Computed values

[rev-vdW-DF2] bond scission of adsorbed CHCHO that gives C2H2* and O* on tungsten (110) (remark: not checked against measurements): reaction energy (each species adsorbed separately) = -2.63 eV
[RPBE//rev-vdW-DF2] bond scission of adsorbed CHC(CF3)O that gives CC(CF3)O* and H* on rhodium (111): activation barrier from the adsorbed reactant = 0.57 eV
[r2SCAN ΔSCF on r2SCAN+rVV10 geometries] hydroxylated monoclinic HfO2(-111) surface (2.3 terminal OH/nm², 2.3 bridging OH/nm²), C atom (in C3H7Cl2Si; bonded to 3 H and C) of the adsorbed product of the step O-H* + Si(nPr)Cl3 → O-Si(nPr)Cl2* + HCl, adsorbed at an areal density of 0.76/nm² (remark: its lab check passed, but had no case like this; the product may have lower forms): core-level C 1s binding energy (from the vacuum level of the adsorbate-free surface, calibrated to one measured line) = 289.44 eV
[LAK on r2SCAN geometries] amorphous oxide of Ga and Zn in the atomic ratio 5:1, Zn atom (neighbours O at 1.93, 1.94 and 1.97 Å; nearest metal Ga at 2.95 Å; 2.34 Å from the defect) at an O vacancy (charge +1; the missing O was bonded to 2 Ga and 1 Zn; nearest metals Ga at 1.5 Å, Zn at 2.3 Å, Ga at 2.4 Å, Ga at 3.0 Å and Zn at 3.5 Å) (remark: not checked against measurements; a learned potential made the glass; the isotropic part lacks core polarization; this form is never the stable one in HSE06): isotropic ⁶⁷Zn hyperfine coupling = 22.3 MHz, principal ⁶⁷Zn hyperfine value (smallest in size) = 18.4 MHz, principal ⁶⁷Zn hyperfine value (middle in size) = 20.4 MHz, principal ⁶⁷Zn hyperfine value (largest in size) = 28.1 MHz
[LAK on r2SCAN geometries] low-density amorphous InGaZnO4 (5.53 g/cm³), O atom (bonded to 2 In, 1 Ga and 1 Zn; 3.07 Å from the defect) at an O vacancy (charge 0; the missing O was bonded to 2 In and 2 Zn; nearest metals In at 1.6 Å, In at 1.9 Å, Zn at 2.4 Å, Zn at 3.1 Å and Ga at 3.6 Å) (remark: such values missed their lab check; a learned potential made the glass): quadrupole coupling C_Q of ¹⁷O = 3.84 MHz
[transition-state theory on optB88-vdW//r2SCAN+rVV10] amorphous TiO2 surface bearing 4.1 OH groups per nm², bis(ethylcyclopentadienyl)ruthenium adsorbed on a full inhibitor layer of bis(dimethylamino)dimethylsilane (bound by SiMe2(NMe2)2 + H* → SiC4H12N* + C2H7N; 2.0 per nm²), less one molecule per cell,, lateral cell area: 1.46 nm² (remark: not checked against measurements; one patch of a glass that a learned potential made; with estimated vibrations): Arrhenius activation energy of molecular desorption (250 °C) = 1.16 eV, log10 of the rate constant of molecular desorption in s⁻¹ (150 °C) = 4.4, log10 of the rate constant of molecular desorption in s⁻¹ (250 °C) = 7.1, log10 of the rate constant of molecular desorption in s⁻¹ (350 °C) = 8.9
[HSE06 on r2SCAN geometries] amorphous InGaZnO_x (In/Ga/Zn molar ratio 2/2/1), O atom (bonded to 1 In, 2 Ga and 1 Zn; 3.44 Å from the defect) at interstitial H (charge +1; as a hydroxyl; nearest metals Zn at 2.4 Å, In at 2.4 Å, Zn at 2.6 Å, Ga at 2.7 Å and Zn at 2.9 Å) (remark: such values missed their lab check; a learned potential made the glass): quadrupole coupling C_Q of ¹⁷O = -2.53 MHz
[PBEsol ΔSCF on r2SCAN+rVV10 geometries] α-cristobalite SiO2(101) surface with 4.9 single silanol groups per nm², N atom (in C12H31AlN3; bonded to 2 C and Al) of reacted Al(NEt2)3 (turned into C12H31AlN3 (with H from the slab, on O)), adsorbed at an areal density of 0.61/nm² (remark: not checked against measurements; other products may be lower): core-level N 1s binding-energy shift (relative to N bonded to 2 C and Al in gaseous Al(NEt2)3) = -0.16 eV
[RPBE-D3//r2SCAN+rVV10] hexafluoroacetylacetone (enol) adsorbed on bare Cu2O(111), coverage 0.81 per nm², intact (remark: not checked against measurements; at best metastable, as a reacted form is lower in r2SCAN+rVV10): adsorption energy (negative if bound) = -0.75 eV
[HSE06] an O vacancy with added F near the interface of amorphous HfO2 on amorphous InGa3Zn2O8, 0.7 Å into the amorphous InGa3Zn2O8 from interface 1 (remark: one site in one model; a nearby site is lower; a lower state of another sort isn't counted; a lower structure may be missing; not checked against measurements): binding energy (positive if bound) relative to a free F atom (Fermi level at the VBM of amorphous InGa3Zn2O8) = 1.62 eV, binding energy (positive if bound) relative to a free F atom (Fermi level at mid-gap of amorphous InGa3Zn2O8) = 3.05 eV, binding energy (positive if bound) relative to a free F atom (Fermi level at the CBM of amorphous InGa3Zn2O8) = 4.48 eV
[r2SCAN ΔSCF on r2SCAN+rVV10 geometries] amorphous Ta2O5 bearing 4.7 OH groups per square nanometer, Hf atom (in Cl2HHfO; bonded to O and 2 Cl, and to 3 O of the surface) of the adsorbed product of the step O-HfCl3* + H2O → O-HfCl2(OH)* + HCl (earlier: HfCl4 binds at O-H and loses Cl as HCl), adsorbed at an areal density of 0.79/nm² (remark: not checked against measurements; one small patch, and a learned potential made the glass; the surface is metastable, as it has a lower form; the product may have lower forms; less sure for a transition metal in a compound): core-level Hf 4f7/2 binding-energy shift (relative to Hf bonded to 4 Cl in gaseous HfCl4) = -2.57 eV, initial-state part of the Hf 4f7/2 shift (relative to Hf bonded to 4 Cl in gaseous HfCl4) = -1.59 eV, final-state (screening) part of the Hf 4f7/2 shift (relative to Hf bonded to 4 Cl in gaseous HfCl4) = -0.98 eV
[r2SCAN+rVV10] PhSH adsorbed on hydroxylated α-Al2O3(0001), with 15.3 bridging OH per nm², adsorbed without dissociation, 0.73/nm²: deformation energy of the surface = 0.05 eV, deformation energy of the adsorbate = 0.05 eV, interaction energy of the deformed adsorbate and surface = -0.87 eV, nonlocal dispersion term of the adsorption energy = -0.41 eV